First-principles data

rev-vdW-DF2 predicts that CH3CHI adsorbed on a Ru(0001) slab already carrying 3.1 Me-amd per nm² (1.59 nm² cell, Me-amd: N,N'-dimethylacetamidinate) has a smallest bond length between I of the adsorbate and Ru of the surface of 2.66 Å, a longest C-H bond length in the adsorbate of 1.20 Å, a carbon–carbon bond length in the adsorbate of 1.46 Å and a d_C–I of the adsorbed species of 2.18 Å.